(10-14) surface of NiCl2, reaction Ni(PF3)* + PF3(g) → Ni(PF3)2* at a top Ni atom (originally bonded to 5 Cl), 1.44 nm² supercell | ωB97M-V//r²SCAN+rVV10 (remark: not checked against measurements; another spin state is close in energy) | ΔE_rxn for the ligand-uptake step: 0.61 eV
YF3(010), reaction YH* + F* + H2(g) → YH2* + HF(g) at a top Y atom (originally bonded to 8 F), 1.66 nm² cell | HSE06-D3(BJ)//r²SCAN+rVV10 (remark: not checked against measurements) | ΔE_rxn for the ligand-uptake step: 2.07 eV
fluorinated β-Ga2O3(010) with 11.6 F/nm², reaction Ga(OCH3)2* + F* + CH3OH(g) → Ga(OCH3)3* + HF(g) at a top Ga atom (originally bonded to 3 F and 2 O), 1.37 nm² supercell | rev-vdW-DF2//r²SCAN+rVV10 (remark: not checked against measurements; a state may be metastable; the surface is metastable, as it has a lower form) | ΔE_rxn for the ligand-uptake step: 0.10 eV
(100) surface of HfF4, reaction Hf(C2H5)* + F* + Zn(C2H5)2(g) → Hf(C2H5)2* + ZnF(C2H5)(g) at a top Hf atom (originally bonded to 6 F), 1.52 nm² supercell | RPBE//r²SCAN+rVV10 (remark: not checked against measurements) | ΔE_rxn for the ligand-uptake step: 1.64 eV
a-SiO2 with 1.4 free OH/nm², reaction Si* + iPrOH(g) → Si(OiPr)* + H* (on O) at a top Si atom (originally bonded to 4 O), 1.45 nm² supercell | HSE06-D3(BJ)//r²SCAN+rVV10 (remark: not checked against measurements; one patch of a glass that a learned potential made; the site is in a strained three-membered ring; the surface is metastable, as it has a lower form) | ΔE_rxn for the ligand-uptake step: -2.06 eV
amorphous form of AlOF, reaction Al(OCH3)2* + F* + CH3OH(g) → Al(OCH3)3* + HF(g) at a top Al atom (originally bonded to 4 F and 2 O), with surface reconstruction, 1.39 nm² surface cell | HSE06-D3(BJ)//r²SCAN+rVV10 (remark: not checked against measurements; one site of one small amorphous model) | ΔE_rxn for the ligand-uptake step: 0.28 eV
amorphous form of ZrF4, reaction Zr* + F* + Hhfac(g) → Zr(hfac)* + HF(g) at a top Zr atom (originally bonded to 6 F), 1.39 nm² supercell | ωB97M-V//r²SCAN+rVV10 (remark: not checked against measurements; one site of one small amorphous model) | ΔE_rxn for the ligand-uptake step: -0.31 eV
amorphous AlF3, reaction Al(hfac)2* + F* + Hhfac(g) → Al(hfac)3* + HF(g) at a top Al atom (originally bonded to 5 F), 1.39 nm² cell | ωB97M-V//r²SCAN+rVV10 (remark: not checked against measurements; a state may be metastable; crowded by its periodic images; one site of one small amorphous model) | ΔE_rxn for the ligand-uptake step: 0.57 eV